DFT results

## BaGe7As12 [R-3]
r2SCAN meta-GGA results
mass density: 5.225 g/cm^3
mean NN distance: 2.487 Å
lattice parameter a: 13.27 Å
c: 9.654 Å
As–neighbour distance averaged over the 3 closest atoms: 2.474 Å

## Mo4Se6TeS [P1]
DFT-LDA results
remark: doubtful: it includes the strain energy of another functional's geometry
Mo2Se3Te–Mo2Se3S mixing energy (P-1 endmembers as reference): 3.335 meV atom⁻¹

## Ir-Co-Pt compound Ir2CoPt [R3m], (11-20) facet, 6.7 Å slab
DFT (PBEsol) results
net magnetic moment μ: 0.5 μB/atom

## lanthanum iridium copper silicide La2Ir4CuSi3 [P-4m2], neutral Ir vacancy (site 1 of 3), 30-atom cell, μi = μi(pure element)
r2SCAN meta-GGA results
defect formation energy: 2.8 eV

## Cr-Cu compound CrCu8 [I4/mmm]
MACE-MPA-0 (machine-learned potential) results
atomic volume: 12 A^3/atom

## barium calcium yttrium telluride Ba2CaYTe4 [P2/m], Zr on the Y site, 1/4 substitution
r2SCAN meta-GGA results
density of states within about 0.4 eV of the Fermi energy: 0.345 states/eV per atom

## Mg-La-Cu-Zn compound MgLaCuZn [F-43m], (110) facet, 9.7 Å slab
HISS results
WF: 3.0 eV

## Ag-Cu compound Ag3Cu [P4/nmm]
mTASK results
density of states within about 0.2 eV of the Fermi energy: 0.249 states/eV per atom

## La-Pt-Ni-In compound La3Pt2NiIn3 [P-62m]
WC results
theoretical electronic band gap: 0.0 eV

## Ru-Al compound Ru2Al3 [I4/mmm], (110) facet, 4.3 Å slab
OFR2 results
WF: 4.6 eV

## GeBiGaTe4 [R3m], nanosheet, 1 layer thick
DFT-LDA results
density of states within about 0.2 eV of the Fermi energy: 0.209 states/eV per atom

## UO3 [P212121], (100) surface, 7.8 Å film
DFT (PBEsol) results
ionization energy: 7.4 eV

## cesium potassium cadmium phosphide Cs2K2CdP2 [R-3m], (11-20) facet, 5.8 Å slab
HSE06 hybrid DFT results
theoretical minimum vertical band gap: 1.022 eV

## In4SiCS2 [I-42m]
HSE06 hybrid DFT results
mass density: 4.931 g/cm^3
mean NN distance: 2.345 Å
lattice parameter a: 5.801 Å
c: 11.28 Å
C–neighbour distance averaged over the 4 closest atoms: 2.189 Å
Si–neighbour distance averaged over the 4 closest atoms: 2.553 Å

## Co-Zn compound Co4Zn [I4/m], (100) facet, 8.3 Å slab
r2SCAN meta-GGA results
surface energy σ: 2.2 J m⁻²

## Co-Pd-Ni compound Co3PdNi [R3m]
PBEsol+DMFT results
theoretical electronic band gap: 0.0 eV